Simulation summary

| Compound | Case | Theory | Remark | Smallest-magnitude principal component of A(²⁷Al) [MHz] | Principal ²⁷Al hyperfine coupling of second-largest magnitude [MHz] | Aluminum-27 A-tensor principal value with the largest magnitude [MHz] |
|---|---|---|---|---|---|---|
| α-Al2O3 | complex of C replacing Al and Si replacing Al, charge +1, spin 1/2, about C3 symmetry, nucleus: Al with 6 O at 1.88 to 1.96 Å, 2.76 Å from the atom with the most spin | hybrid DFT (HSE06) | the isotropic part lacks core polarization | -3.71 | -8.32 | -8.32 |
| AlN | Ni replacing Al, charge -2, spin 1/2, about Cs symmetry, nucleus: Al with 4 N at 1.83 to 1.91 Å, 3.1 Å from the atom with the most spin, mean of 2 alike | hybrid DFT (HSE06) | the isotropic part lacks core polarization | 2.59 | 3.61 | 4.75 |